PBE0-D3(BJ) gives gaseous MoOBr3 a dipole moment of 0.82 D, a HOMO energy of -7.02 eV, a computed HOMO-LUMO gap of 2.80 eV, a zero-point energy of 15.1 kJ/mol and a standard entropy at 298 K of 403 J/(mol K).
RPBE-D3//r²SCAN+rVV10 gives WCl5(ads) on surface-fluorinated α-phase Al2O3(0001) with 15.3 bridging F per 100 Å² (adsorbed without dissociation, 0.73/nm²) (remark: not checked against measurements) an adsorption energy (negative if bound) of -0.43 eV.
r2SCAN predicts that Mo (Im-3m) (pure shear stress on the (123) plane in the [11-1] direction) has a stiffness of the softest long-wavelength acoustic wave (at 21% shear strain) of 23.6 GPa.
r2SCAN gives an O atom (bonded to 3 In and 1 Zn at 2.00 to 2.44 Å) in amorphous 2:1:1 indium-gallium-zinc oxide (defect-free, melt-quenched sample 4) (remark: such values missed their lab check; a learned potential made the glass) a quadrupole coupling C_Q of ¹⁷O of -2.55 MHz and a field-gradient asymmetry η of 0.46.
r²SCAN+rVV10 predicts that the etch step (*Ge)Ge(OH)3 + H2O(g) → *GeH + Ge(OH)4(g) (H2O breaking the last Ge-Ge back bond; once the site has reacted with 2 H2O) on Si0.5Ge0.5(100)-(2×1) surface, each dimer atom capped by one H (surface area of 1.22 nm² per cell) (remark: not checked against measurements; one random arrangement of the alloy) has an adsorption energy before reaction (negative if bound) of -0.48 eV, a reaction energy (from the separated reactants to the separated products) of 0.24 eV, a reaction energy (from the separated reactants to the adsorbed products, before desorption) of -0.27 eV and a desorption energy of the gaseous product of 0.51 eV.
r2SCAN gives Al at an Cu site in a-Cu50Ta50 (mean value over the sites sampled) (remark: not checked against measurements; a learned potential made the glass; only 2 sites gave a value) a substitution energy (against bulk Al and bulk Cu) of -0.66 eV.
r²SCAN+rVV10//rev-vdW-DF2 predicts that the elementary step C2H5* + * → CH3* + CH2* on Ru(10-15) (remark: the same calculation in rev-vdW-DF2 missed its lab check) has an activation barrier from the adsorbed reactant of 1.08 eV.
ωB97M-V/SMD//B3LYP-D4 predicts that Ge-Si bond oxidation in an aqueous medium with HO2⁻ as the oxidant (SiGe represented by a Ge(SiH3)(OH)2-SiH3 cluster) (stepwise oxidation mechanism, 3 additional explicit waters, etchant concentration 1 mol/L) (remark: this method missed its lab check; no saddle was found, so a constrained structure stands in for it) has a Gibbs energy of the first transition state relative to the separated reactants (Ge-O forms, 25 °C) of 21.5 kJ/mol.
optB88-vdW//r²SCAN+rVV10 gives the reaction Mo(CO)6 → Mo(CO)5* + CO* at a full inhibitor layer of (dimethylamino)trimethylsilane (bound by SiMe3(NMe2) → SiC5H14N* + ½ H2; 2.0 per nm²), less one molecule per cell, on bare W(110) surface (A = 1.48 nm² per cell) (remark: not checked against measurements; other bonds change too) a reaction energy (from the separated reactants to the adsorbed products) of -5.37 eV.
r2SCAN predicts that the complex formed by an O interstitial and a Ga-on-Zn antisite (O_i–Ga_Zn) in InGaZnO4 (indium gallium zinc oxide) (P2/m) (Ga and Zn ordered in rows, charge -1, on the O site with 2 Ga at 1.89 to 1.90 Å and 2 Zn at 1.99 to 2.34 Å, atom: O with 2 Ga at 1.79 to 1.82 Å and 1 Zn at 1.99 Å, part of the defect) has a Bader charge of O (ground state) of -1.29 e.
HISS predicts that V_O with 2 added H near the a-HfO2/a-InGaZn4O7 interface (z = 1.8 Å into amorphous InGaZn4O7, with z = 0 at interface 1) (remark: one site in one model; a metastable level in HSE06; the glass itself may hold the carrier; the same calculation in HSE06 missed its lab check) has a transition level above valence band of amorphous InGaZn4O7 (+1/0) of 3.23 eV.
r2SCAN predicts that the B interstitial (B_i) in Ti2AlC (titanium aluminum carbide) (P6_3/mmc) (most favorable site, B 3-fold coordinated to Al, μ_B referenced to B2H6 consumed and H2 formed) (remark: not checked against measurements) has a solution energy (without zero-point energy) of 0.37 eV and a solution energy (with zero-point energy) of 0.00 eV.
rev-vdW-DF2 predicts that an ordered monolayer of the alkene C14H28 (Si-H* + R-CH=CH2 → Si-CH2CH2R*, R = dodecyl) on (111) face of Si with one Si–H bond per top-layer atom (Γ = 3.91 molecules nm⁻², 2/cell) (remark: this kind of calculation missed its lab check) has a monolayer thickness (from the uncoated surface's top atom to the molecules', not counting H) of 12.7 Å.
ωB97X-D3(BJ) gives gaseous InMe2 (name: dimethylindium) a zero-point energy of 1.897 eV.
HSE06 gives the complex formed by the O interstitial and B substituting for C (O_i–B_C) in 4H-SiC (4H polytype, charge +2, spin 1/2, on the quasi-cubic site of C, about Cs symmetry, nucleus: C with 4 Si at 1.84 to 1.90 Å, 2.81 Å from the atom with the most spin, mean of 2 alike) a principal ¹³C hyperfine value (smallest in size) of 4.52 MHz, a principal ¹³C hyperfine value (middle in size) of 4.81 MHz, a principal ¹³C hyperfine value (largest in size) of 20.3 MHz and a core-polarization part of the isotropic ¹³C hyperfine coupling of -5.54 MHz.
RPBE-D3//r²SCAN+rVV10 predicts that AlMe2Cl adsorbed on GaN(10-10), with one OH on each top Ga and one H on each top N (adsorbed without dissociation, 1.01/nm²) (remark: not checked against measurements) has an adsorption energy (against half a free [AlMe2Cl]2 molecule) of -1.03 eV.